First-principles data

C1 Cr1 Ta1 W1 (P-3m1) was studied in optB88-vdW, where its average DOS within approximately ±0.2 eV of the Fermi level equals 0.833 states/eV per atom.